crystal & symmetry & system & theory & computed E$_{gap}$ [eV] \\
\hline
Zr3Si2GeN8 & Cm & at 10 GPa & HSE06 & 1.53 \\